Computed values

clean TiN(100), (2,4-dimethylpentadienyl)(ethylcyclopentadienyl)ruthenium adsorbed on a full inhibitor layer of trimethoxy(propyl)silane (bound by Si(nPr)(OMe)3 → SiC5H13O2* + CH3O*; 1.7 per nm²), less one molecule per cell,, simulation cell cross-section 1.78 nm² by r2SCAN+rVV10 (remark: its electronic state is in doubt) => d$_{min}$(C_molecule–Ti_surface) 2.92 angstrom, height of the precursor Ru atom above the topmost heavy atom of the undisturbed layer 0.3 angstrom, net Bader charge on the adsorbed molecule -0.06 e